Formula & System & Theory & Remark & Result \\
\hline
a-InGaZnO$_4$ (low density, 5.53 g/cc) & O atom (bonded to 2 In, 1 Ga and 1 Zn at 1.90 to 2.33 Å), non-defective cell, melt-quench realization 2 & HSE06 on r2SCAN geometries & such values missed their lab check; a learned potential made the glass & ¹⁷O quadrupole coupling constant (C_Q) 2.93 MHz \\
a-In–Ga–Zn–O with cation ratio In:Ga:Zn = 1:1:2 & O atom (bonded to 1 In, 1 Ga and 2 Zn at 1.93 to 2.19 Å), non-defective cell, melt-quench realization 4 & LAK on r2SCAN geometries & such values missed their lab check; a learned potential made the glass & ¹⁷O quadrupole coupling constant (C_Q) 2.11 MHz \\
amorphous In-Ga-Zn oxide (In:Ga:Zn = 1:1:4) & O atom (bonded to 3 In and 1 Zn; 3.11 Å from the defect) at an O vacancy holding one H (charge -1; as H on metal; the missing O was bonded to 4 Zn; nearest metals Zn at 1.5 Å, Zn at 1.7 Å, In at 2.1 Å, Zn at 2.7 Å and Zn at 3.3 Å) & LAK on r2SCAN geometries & such values missed their lab check; a learned potential made the glass; it may ionize in a larger cell; metals trap two of the electrons, and in HSE06 such forms are almost never as stable as charge +1 & ¹⁷O quadrupole coupling constant (C_Q) -2.20 MHz \\
amorphous In-Ga-Zn oxide (In:Ga:Zn = 2:1:1) & O atom (bonded to 2 In and 1 Ga; 3.75 Å from the defect) at an O vacancy (charge 0; the missing O was bonded to 2 In and 1 Ga; nearest metals Ga at 1.6 Å, In at 1.7 Å, In at 2.2 Å, Zn at 3.8 Å and In at 3.9 Å) & r²SCAN & such values missed their lab check; a learned potential made the glass & ¹⁷O quadrupole coupling constant (C_Q) 5.05 MHz; asymmetry η$_Q$ of the quadrupole coupling tensor 0.48 \\
amorphous In-Ga-Zn oxide (In:Ga:Zn = 2:1:2) & O atom (bonded to 1 In, 1 Ga and 2 Zn at 1.98 to 2.21 Å), defect-free, quenched sample 3 & LAK on r2SCAN geometries & such values missed their lab check; a learned potential made the glass & ¹⁷O quadrupole coupling constant (C_Q) 1.56 MHz \\
a-InGaO (In:Ga = 3:1) & O atom (bonded to 2 In and 1 Ga; 3.73 Å from the defect) at interstitial H (charge -1; as H on metal; nearest metals In at 1.8 Å, In at 1.9 Å, Ga at 2.8 Å, Ga at 3.0 Å and Ga at 3.7 Å) & HSE06 on r2SCAN geometries & such values missed their lab check; a learned potential made the glass; usually not the lowest form at this charge & ¹⁷O quadrupole coupling constant (C_Q) 5.95 MHz \\
amorphous In-Ga oxide (In:Ga = 1:1) & O atom (bonded to 2 In and 2 Ga at 1.94 to 2.42 Å), defect-free, quenched sample 1 & r2SCAN with semicore states & such values missed their lab check; a learned potential made the glass & ¹⁷O quadrupole coupling constant (C_Q) 2.99 MHz \\
a-In–Ga–Zn–O with cation ratio In:Ga:Zn = 2:2:1 & O atom (bonded to 1 In, 1 Ga and 1 Zn at 1.81 to 2.20 Å), non-defective cell, melt-quench realization 3 & HSE06 on r2SCAN geometries & such values missed their lab check; a learned potential made the glass & ¹⁷O quadrupole coupling constant (C_Q) 5.68 MHz \\
a-InGaO (In:Ga = 1:2) & O atom (bonded to 3 Ga at 1.86 to 1.89 Å), non-defective cell, melt-quench realization 1 & LAK on r2SCAN geometries & such values missed their lab check; a learned potential made the glass & ¹⁷O quadrupole coupling constant (C_Q) 3.39 MHz \\
amorphous In2O3 & O atom (bonded to 4 In at 2.16 to 2.25 Å), defect-free, quenched sample 3 & LAK on r2SCAN geometries & such values missed their lab check; a learned potential made the glass & ¹⁷O quadrupole coupling constant (C_Q) -2.40 MHz \\
a-InZnO (In:Zn = 1:3) & O atom (bonded to 1 In and 3 Zn; 3.41 Å from the defect) at an O vacancy (charge +2; the missing O was bonded to 4 Zn; nearest metals Zn at 2.4 Å, Zn at 2.5 Å, Zn at 2.6 Å, Zn at 2.6 Å and Zn at 3.3 Å) & LAK on r2SCAN geometries & such values missed their lab check; a learned potential made the glass; includes a lasting rearrangement of the glass & ¹⁷O quadrupole coupling constant (C_Q) 2.68 MHz \\
a-GaZnO (Ga:Zn = 1:2) & O atom (bonded to 1 Ga and 3 Zn; 2.85 Å from the defect) (the lower in coupling of 2 such) at an O vacancy holding two H (charge +2; as one H on metal and a hydroxyl; the missing O was bonded to 2 Ga and 1 Zn; nearest metals Ga at 1.8 Å, Ga at 1.9 Å, Zn at 2.3 Å, Zn at 2.7 Å and Zn at 3.6 Å) & r²SCAN & such values missed their lab check; a learned potential made the glass & ¹⁷O quadrupole coupling constant (C_Q) -2.65 MHz; asymmetry η$_Q$ of the quadrupole coupling tensor 0.58 \\